Simulation summary

free-standing (100) slab of polar orthorhombic (Pca21) Hf0.5Zr0.5O2 with 2 cation layers, polarization along the c axis, alternating Hf/Zr layers, coverage of 2 H2O per 26 Å² on each surface by r2SCAN+rVV10 (remark: not checked against measurements) -> mean cation q_Bader (cation layer 1 from the +P face) 2.66 e, mean cation q_Bader (cation layer 2 from the +P face) 2.66 e
substrate-free ultrathin film of anatase-type TiO2 (parent space group I41/amd, (101) orientation, 4 cation layers), 4 adsorbed H2O per face in a 2×1 cell (39 Å²) by r2SCAN+rVV10 (remark: not checked against measurements) -> average Bader charge per cation in cation layer 1 from each surface, both sides averaged 2.34 e, average Bader charge per cation in cation layer 2 from each surface, both sides averaged 2.36 e
free-standing ZrO2 slab (parent phase: antipolar orthorhombic Pbca, orientation: (211), cation layers: 5), 8 adsorbed H2O per face per 91 Å² surface unit cell, indices based on a 10.1 × 5.3 × 5.1 Å unit cell by r2SCAN+rVV10 (remark: not checked against measurements) -> average Bader charge per cation in cation layer 1 from each surface, both sides averaged 2.68 e, average Bader charge per cation in cation layer 2 from each surface, both sides averaged 2.68 e, average Bader charge per cation in cation layer 3 from each surface, both sides averaged 2.68 e
free-standing (010) slab of polar orthorhombic (Pca21) HfO2 with 6 cation layers, polar axis: c, adsorbate: O as peroxide, atoms added per face per cell: 2, cell area: 26 Å² by r2SCAN+rVV10 (remark: not checked against measurements) -> cation Bader charge averaged over cation layer 1 (layer 1 at the face with the higher vacuum level) 2.58 e, cation Bader charge averaged over cation layer 2 (layer 1 at the face with the higher vacuum level) 2.66 e, cation Bader charge averaged over cation layer 3 (layer 1 at the face with the higher vacuum level) 2.66 e, cation Bader charge averaged over cation layer 4 (layer 1 at the face with the higher vacuum level) 2.66 e, cation Bader charge averaged over cation layer 5 (layer 1 at the face with the higher vacuum level) 2.66 e, cation Bader charge averaged over cation layer 6 (layer 1 at the face with the higher vacuum level) 2.66 e